DFT results

crystal & case & theory & remark & result \\
\hline
the reaction Ni(acac)2* → Ni(acac)* + acac* on Al/Ni-terminated NiAl(110) precovered with 1.2 acac per nm² & 1.64 nm² cell, acac: acetylacetonate & optB88-vdW//rev-vdW-DF2 & the same calculation in rev-vdW-DF2 missed its lab check on clean surfaces' barriers; the barrier may be far too high, as the path may not begin at the reactant's lowest pose; the path may rise further; only an estimate, as no saddle converged & activation energy from the adsorbed reactant 0.76 eV; ETS relative to the gas-phase reactant -1.66 eV \\
S at the coincidence interface of Ru(0001) with O-terminated α-quartz SiO2(0001) & most stable interstitial site, one solute atom per 0.82 nm², matched at 13:4 surface cells, rotated by 13.9°, SiO2 strained by -0.9% and -0.9% & r2SCAN & not checked against measurements; an idealized interface, with no sites tried inside the SiO2 & segregation energy ΔE_seg from a bulk Ru substitutional site (negative if bound) -2.20 eV \\
Si diffusion along the coherent interface of W(001) with TiN(001) & periodic interface cell with 1:1 surface cells, 0° between the lattices, TiN strain 5.9% × 5.9% & PBEsol & the same calculation in r2SCAN missed its lab check; an idealized interface & energy barrier for migration along [010] of the pair formed by Si on a W site and a W vacancy 2.51 eV; energy barrier for migration along [-100] of the pair formed by Si on a W site and a W vacancy 2.51 eV \\
product complex of the gas-phase protolysis Cu(iPr-amd) + H2O2 → Cu(OOH) + HiPr-amd & singlet; HiPr-amd: N,N'-diisopropylacetamidine, iPr-amd: N,N'-diisopropylacetamidinate & ωB97X-D3(BJ) & - & d(Cu–N) for the bond broken by the reaction 1.91 Å; Mayer bond order (MBO) of the Cu–N bond cleaved during the reaction 0.60; d(H–O) for the bond broken by the reaction 5.61 Å; Mayer bond order (MBO) of the H–O bond cleaved during the reaction 0.00; d(Cu–O) for the bond formed by the reaction 1.84 Å; Mayer bond order of the Cu–O bond formed in the reaction 0.84 \\
otherwise H-passivated Si(110) surface & reaction C2H2(g) → C2H2* (addition to dangling bonds; one C atom bonds to each site) at two top atoms that face each other across a trough (bare Si and bare Si), 1.25 nm² simulation cell & RPBE//r2SCAN+rVV10 & r2SCAN+rVV10 missed its lab check on barriers; its electronic state is in doubt & transition-state energy relative to the adsorbed state 0.13 eV; effective energy barrier (largest climb from any state to any later state on the path) 0.21 eV \\
pseudomorphic Al0.25Ga0.75N on GaN(0001) & Ga atom (bonded to 3 N at 1.94 Å; 2.0 Å from the defect's centre; 6.1 Å into the Al0.25Ga0.75N from the interface at the N face (000-1) of GaN) at an N vacancy (charge +1; 6.1 Å into the Al0.25Ga0.75N from the interface at the Ga face (0001) of GaN) in a stack & HSE06 ΔSCF & atoms' shifts narrowly missed their lab check; one small model of the interface; the alloy is an ordered stand-in & defect-induced shift in the Ga 2p binding energy of the same atom 0.57 eV \\
amorphous In-Ga-Zn oxide (In:Ga:Zn = 2:1:2) & Ga atom (bonded to 5 O; 3.79 Å from the defect) at an O vacancy with one H 2.3 Å away (charge -1; as H on metal; the missing O was bonded to 2 In and 1 Zn; the metals nearest to the vacant site are In at 1.6 Å, In at 1.8 Å, Zn at 2.3 Å, Zn at 2.8 Å and Zn at 3.3 Å) & HSE06 on r2SCAN geometries & such values missed their lab check; a learned potential made the glass; metals trap two of the electrons, and in HSE06 such forms are almost never as stable as charge +1 & quadrupole interaction constant C_Q of the ⁷¹Ga nucleus -19.5 MHz \\
amorphous indium zinc oxide with an atomic In:Zn ratio of 1:2 & O atom (bonded to 2 In and 2 Zn; 2.81 Å from the defect) at an O vacancy holding one H (charge +1; as H on metal; the missing O was bonded to 2 In and 2 Zn; nearest metals Zn at 2.0 Å, In at 2.1 Å, Zn at 2.1 Å, In at 2.5 Å and Zn at 2.9 Å) & LAK on r2SCAN geometries & such values missed their lab check; a learned potential made the glass & NQCC C_Q for ¹⁷O -2.38 MHz \\